Calculated properties

compound; space group; system; method; remark; result; measured
C2 Si1 W1; P6_3mc; [11-20] axis strained by +3%, remaining dimensions unchanged; PBE; -; "electronic density of states near the Fermi level (within about 0.2 eV) 0.344 states/eV per atom; ΔE vs. the undeformed cell 11.79 meV per atom; applied uniaxial stress (σ > 0 for tension) 11.18 GPa"; -
CdSbSnI; Pmmn; -; vdW-DF-cx; -; electronic density of states near the Fermi level (within about 0.2 eV) 0.379 states/eV per atom; -
Hf1 S4 Sn1; Cmmm; biaxially strained by +1.5% in the (001) plane; WC; -; electronic density of states near the Fermi level (within about 0.2 eV) 0.079 states/eV per atom; -
Co1 Mn1 Pb1; F-43m; -; LDA; -; "electronic density of states near the Fermi level (within about 0.2 eV) 1.009 states/eV per atom; average v_F 2.566 10⁵ m/s; near-E_F spin polarization -55.39 %; highest spin moment of any atom 3.172 Bohr magnetons"; -
Al6 Sn1; C2/m; -; revPBE+D3(BJ); doubtful: the k-mesh, or the interpolation on it, may be too coarse; electronic density of states near the Fermi level (within about 0.2 eV) 0.433 states/eV per atom; -
titanium mononitride (TiN); -; -; AM05; -; "electronic density of states near the Fermi level (within about 0.2 eV) 0.402 states/eV per atom; average v_F 7.346 10⁵ m/s; G_Hill 201.1 GPa; Young's modulus (Voigt–Reuss–Hill average) 493.2 GPa; second-order elastic constant C11 643.5 GPa; second-order elastic constant C12 128.5 GPa"; shear modulus = 192 GPa (cubic), Young's modulus = 350 GPa, C11 = 625 GPa (cubic), C12 = 165 GPa (cubic)
B2 Co1 Fe1; P2_1/m; [100] axis strained by +3%, remaining dimensions unchanged; PBE; -; "electronic density of states near the Fermi level (within about 0.2 eV) 0.645 states/eV per atom; near-E_F spin polarization -66.07 %; highest spin moment of any atom 1.173 Bohr magnetons; ΔE vs. the undeformed cell 9.367 meV per atom; applied uniaxial stress (σ > 0 for tension) 12.24 GPa"; -
lithium auride (LiAu); Pm-3m; in the LiHg lattice; r2SCAN+D3(BJ); -; "electronic density of states near the Fermi level (within about 0.2 eV) 0.210 states/eV per atom; average v_F 11.69 10⁵ m/s; second-order elastic constant C11 17.72 GPa; second-order elastic constant C12 25.74 GPa; second-order elastic constant C44 26.72 GPa"; -